DFT results

## ZnN6 in #5, substitutional Cl on the Zn site (Cl_{Zn}), x_Cl = 25%
optB88-vdW results
M_tot per cell: 0.999 μ_B
maximum atom-resolved spin moment: 0.167 μ_B